First-principles data

amorphous InGaZnO4 of low density (5.24 g/cm³), O atom (bonded to 2 In and 2 Ga; to 2 In and 1 Ga without the defect; 2.75 Å from the defect) at an O vacancy holding two H (charge 0; as two H on metals; the missing O was bonded to 1 In, 1 Ga and 1 Zn; nearest metals Ga at 1.7 Å, Zn at 1.8 Å, In at 2.7 Å, Zn at 2.8 Å and In at 3.5 Å) | HSE06 on r2SCAN geometries (remark: such values missed their lab check; a learned potential made the glass) | ¹⁷O NMR quadrupolar coupling parameter C_Q 2.36 MHz